Computed values

At the r²SCAN+rVV10 level, C11H16Cl2N2O2Zn in P-1 shows a formation energy from the elements of -0.33 eV per atom.
At the HSE06 level, RbCaCoH6 in F-43m shows a calculated smallest direct gap of 4.30 eV and a calculated energy gap including spin-orbit interaction of 4.22 eV.
At the r²SCAN+SOC level, Tl3VO4 in Imm2 shows an energy separation of the spin-split valence bands of 2 meV, a linear-in-k valence-band spin-splitting parameter of 0.06 eV Å and a spin splitting of the conduction band of 46 meV.
According to r2SCAN, MnSbSe in No. 14 has a Se 4p PDOS per atom integrated over occupied states of 4.7 and an occupied Se 4p band center relative to the Fermi level of -3.94 eV.
At the r²SCAN+rVV10 level, Cs₃Ge₂Br₅Cl₂ in No. 139 shows a calculated electronic band gap of 1.04 eV.
At the HSE06 level, RbK₂VF₆ in No. 14 shows a max abs(m) in V atomic spheres of 1.55 Bohr magnetons.
At the r²SCAN+rVV10 shifted to the HSE06 gap level, K3Na5Cl8 in R-3m shows an ordinary refractive index at 589 nm of 1.59 and a refractive index nc at 589 nm of 1.60.
According to r²SCAN+rVV10, NbTeI₃ in No. 13 has an electron effective mass me* at 3° from the (001) normal of 0.77 m0, an electron effective mass along b of 2.7 m0 and an effective mass mn* for electrons 3° away from the a axis of 3.9 m0.
According to r²SCAN+rVV10, La2GaSb in Cmcm has an optical absorption per unit volume of a small spherical particle in water between 400 and 700 nm of 15 μm²/μm³ and an optical absorption per unit volume of a small spherical particle in water between 700 and 1350 nm of 5.2 μm²/μm³.
At the r²SCAN+rVV10 level, Sb-121 Mossbauer data on Tl₄SbBr₇ in No. 12 shows a Sb IS vs. InSb of -8.85 mm/s, a Sb quadrupole interaction eQV_zz of -3.39 mm/s, a Vzz at the Sb nucleus of 7.74 ×10²¹ V/m² and a ηQ(Sb) of 0.67.
At the r²SCAN+rVV10 shifted to the HSE06 gap level, Eu₈(CN)(CN₂)₃I₉ in No. 156 shows a calculated absorption onset relative to the band gap of 0.03 eV, a direct absorption edge (α = 10 μm⁻¹) of 2.88 eV, a direct optical absorption coefficient α at λ = 589 nm of 0.00 per μm and a η_max of an ideal 0.5 μm thick solar cell (direct transitions only) of 9.7 %.
According to r2SCAN, Ti₄Ir₃Pd in No. 51 has a calculated energy gap including spin-orbit interaction of 0.00 eV.
At the r²SCAN+rVV10 shifted to the HSE06 gap level, RbNa₂TaSe₄ in No. 121 shows a refractive index n (λ → ∞) of 2.14, an electronic dielectric constant of 4.60, a refractive index at 589 nm of 2.30, a birefringence Δn at long wavelengths of 0.029, a Δn(589 nm) of 0.028 and a reciprocal dispersive power of 8.1.
According to r²SCAN+rVV10 shifted to the HSE06 gap, C7H12NO5P in P-1 has an index of refraction at 47° to the b-axis for a wavelength of 589 nm of 1.54, an index of refraction at 589 nm for light polarized 58° from the c-axis of 1.76 and an index of refraction at 589 nm for light polarized 40° from the c-axis of 1.81.
At the r2SCAN level, Ta₂NbWB₄ in No. 38 shows a CIELAB lightness L* of 79, a CIE a* of -1, a CIELAB b* (+ yellow, − blue) of 8 and a metric chroma C*ab of 8.
At the r2SCAN level, NaAc₄AuO₈ in No. 65 shows a first-neighbor distance r(Au–O) of 2.01 angstrom, a first-neighbor distance r(Na–O) of 2.23 angstrom and a first-neighbor distance r(Ac–O) of 2.49 angstrom.
At the r2SCAN level, sillimanite (Al₂SiO₅) shows an Al 3p PDOS per atom integrated over occupied states of 0.7, an occupied Al 3p band center relative to the valence band maximum of -3.92 eV, a Si 3p PDOS per atom integrated over occupied states of 0.9, an occupied Si 3p band center relative to the valence band maximum of -4.60 eV, an O 2p PDOS per atom integrated over occupied states of 5.2 and an occupied O 2p band center relative to the valence band maximum of -2.86 eV.
At the r²SCAN+rVV10 level, Rb5TlI6 in C2/m shows an E_above_hull of 6 meV/atom, a cohesive energy (E_coh) of 2.81 eV per atom, a mass per unit volume of 4.06 g/cm³ and a DFT+SOC formation energy of -1.514 eV per atom.
At the r²SCAN shifted to the HSE06 gap level, Sr₂TiO₄ (strontium orthotitanate) in No. 14 shows an index of refraction at 589 nm for light polarized 4° from the c-axis of 1.87, a refractive index nearly perpendicular to (100) at a wavelength of 589 nm of 1.90 and an index of refraction along b at a wavelength of 589 nm of 1.92.
According to HSE06, NaGe₃SbTe₅ in No. 160 has a calculated electronic band gap of 1.11 eV.
At the r2SCAN level, TiW in No. 65 shows an atomic volume of 16.0 A^3/atom.
At the r²SCAN+U shifted to the HSE06 gap level, BaSrMnO₄ in No. 107 shows a refractive index n (λ → ∞) of 2.27, an electronic dielectric constant of 5.17, a refractive index at 589 nm of 2.55, a birefringence Δn at long wavelengths of 0.029, a Δn(589 nm) of 0.246 and a direct absorption edge (α = 1 μm⁻¹) of 2.19 eV.
At the r2SCAN level, Mg₁₅Cu in No. 187 shows a density of states at the Fermi energy of 0.36 per eV per atom.
According to r2SCAN, Ba₂Eu₃Si₇ in No. 189 has a modulus of rigidity (G) of 34.0 GPa, a tensile modulus of 84.2 GPa, a Poisson coefficient of 0.24, a mass per unit volume of 5.06 g/cm³, a bulk modulus under hydrostatic loading of 53.7 GPa and an elastic anisotropy (universal index) of 0.01.